Simulation summary

tetragonal Ag2GaInTe4(100) slab (I-42m), 6.3 Å thick by HSE06 → surface energy 0.4 J m⁻²
orthorhombic AsCa2CdSb (Cmc2_1) by PBEsol → harmonic average of the effective mass of holes over crystal directions 0.271 m0, Voigt–Reuss–Hill shear modulus 25.28 GPa, isotropic Young's modulus in the Voigt–Reuss–Hill (VRH) scheme 63.49 GPa, νH 0.256, aggregate compressional wave velocity VP 4.004 km/s
tetragonal AgAl2NaSe4 (I-4) by PBEsol → me* 0.17 m0
hexagonal Cu3Ti(10-10) slab (P6_3/mmc), 9.2 Å thick by PET-OMAD-S (machine-learned potential) → surface energy 1.7 J m⁻²
monoclinic I2KTl (C2/m) by PBEsol (remark: doubtful: it relaxed to a cell whose proportions differ from the given one's by over 8%) → harmonic average of the effective mass of holes over crystal directions 1.039 m0, Voigt–Reuss–Hill shear modulus 6.34 GPa, isotropic Young's modulus in the Voigt–Reuss–Hill (VRH) scheme 16.66 GPa, νH 0.313, aggregate compressional wave velocity VP 2.181 km/s, vt (polycrystal) 1.139 km/s
monoclinic Sb6Se2Te7 (Cm), 2D form, 1 layer thick by mTASK (remark: doubtful) → EA 3.6 eV
GeNi6Zn2, film with its surfaces parallel to the (10-10) planes, slab thickness of about 12 Å, surface indexed in the ordered cell by r2SCAN → calculated E_gap 0.0 eV
trigonal AgInSr (P31m) by r2SCAN → unit-cell edge length a 7.910 Å, c lattice constant 4.510 Å
orthorhombic FeNZr3(110) slab (Cmcm), 9.3 Å thick by PBEsol → WF 3.1 eV
tetragonal CdCu2Se4Si (I-42m) by TASK → calculated maximum gap around the Fermi energy 1.339 eV, calculated occupied-unoccupied gap 1.339 eV
monoclinic F6MgO2V2 (C2), neutral interstitial O, cell size N_atoms = 33 by PBE0 (remark: doubtful) → calculated maximum gap around the Fermi energy 3.824 eV
tetragonal Ge3Si2 (I4_1/amd), neutral missing Ge atom (next to 4 Ge), 30-atom simulation cell, Si-rich chemical potentials by HSE06 (remark: doubtful: it includes the strain energy of another functional's geometry) → formation energy E_f 3.4 eV